{"formula": "cesium tantalum oxide (Cs₃TaO₄)", "sg": "#121", "xc": "MACE-MPA-0 (machine-learned potential)", "elastic constant C44 [GPa]": 7.31, "Voigt-Reuss-Hill Poisson ratio ν_VRH": 0.384, "longitudinal wave speed cL in a polycrystal [km/s]": 2.654, "S-wave velocity of the polycrystalline material [km/s]": 1.152, "Debye temperature (elastic) [K]": 127.5}
{"formula": "Ba2SrAl2SnS9", "sg": "P-3m1", "xc": "DFT (r2SCAN)", "crystallographic density Dx [g/cm³]": 4.006, "mean NN distance [Å]": 2.595, "lattice constant a [Å]": 6.855, "unit cell dimension c [Å]": 8.386, "average of the 2 shortest interatomic distances from the S site [Å]": 2.424}
{"formula": "La₂RhNiB₂N₂", "sg": "#115", "xc": "BLYP", "ΔEf [eV atom⁻¹]": -1.05}
{"formula": "Mn5V3", "sg": "Cmmm", "xc": "AM05", "remark": "doubtful", "magnetization M [μB/atom]": 0.84}
{"formula": "barium vanadium oxide (Ba₂VO₄)", "sg": "#139", "xc": "hybrid DFT (HSE06)", "elastic constant C44 [GPa]": 37.41, "maximum atom-resolved spin moment [μ_B]": 0.843, "Voigt-Reuss-Hill Poisson ratio ν_VRH": 0.272, "longitudinal wave speed cL in a polycrystal [km/s]": 5.255, "S-wave velocity of the polycrystalline material [km/s]": 2.940, "Debye temperature (elastic) [K]": 394.6}
{"formula": "Ca₃Fe₂O₅Br₂", "sg": "#139", "case": "-4.5% biaxial strain in the (001) plane, other dimensions held", "xc": "r2SCAN+D3(BJ)", "mean NN distance [Å]": 2.190, "shortest O–neighbor distance in the first coordination shell [Å]": 1.856, "distance from O to its farthest first-shell neighbor [Å]": 1.922}
{"formula": "lanthanum platinum indium oxide (LaPtInO₆)", "sg": "#149", "xc": "MACE-MPA-0 (machine-learned potential)", "remark": "without LO-TO splitting", "highest optical phonon frequency at Γ [cm^-1]": 601}
{"formula": "ZnAlNSe", "sg": "#160", "xc": "MACE-MPA-0 (machine-learned potential)", "ΔEf [eV atom⁻¹]": -0.64}
{"formula": "cesium rhenium hydride (Cs₃ReH₆)", "sg": "#225", "xc": "PBEsol+SOC", "magnetization M [μB/atom]": 0.19}
{"formula": "delta-TaNi₃", "case": "-1.5% biaxial strain in the (001) plane", "xc": "DFT (PBEsol)", "density of electronic states g(E) within roughly 0.2 eV on either side of the Fermi level [states/eV per atom]": 0.595, "elastic strain energy [meV per atom]": 7.023, "average in-plane stress (σxx + σyy)/2 (tensile > 0) [GPa]": -6.333}
{"formula": "ordered ZrTe₀.₅Se₀.₅", "sg": "#26", "xc": "N12", "density of electronic states g(E) within roughly 0.4 eV on either side of the Fermi level [states/eV per atom]": 0.471}
{"formula": "Mn₃Ir intermetallic", "sg": "#223", "xc": "DFT (r2SCAN)", "remark": "not the ground state", "mean atomic volume [A^3/atom]": 15.1}
{"formula": "calcium oxide (CaO)", "sg": "#194", "experiment": "CaO (NaCl type, Fm-3m): smallest direct gap = 6.88 eV (single crystal, 2 K, direct gap at X point)", "xc": "hybrid DFT (HSE06)", "calculated Eg (direct) [eV]": 5.133, "median optical excitation energy [eV]": 10.39}
{"formula": "NaAu₃ZrSe₂S₂", "sg": "#35", "xc": "DFT (PBEsol)", "ΔEf [eV atom⁻¹]": -0.63}
{"formula": "PtPdSe₃S", "sg": "#8", "xc": "rev-vdW-DF2", "remark": "doubtful: it relaxed to a cell whose proportions differ from the given one's by over 8%", "mean atomic volume [A^3/atom]": 21.7}
{"formula": "Cd₆S₂SeTe₃", "sg": "#8", "case": "+1% biaxial strain in the (001) plane", "xc": "DFT (r2SCAN)", "lattice constant a [Å]": 14.83, "cell parameter along the b axis [Å]": 4.486, "unit cell dimension c [Å]": 12.27, "crystallographic density Dx [g/cm³]": 5.385, "mean NN distance [Å]": 2.661, "shortest Te–neighbor distance in the first coordination shell [Å]": 2.791}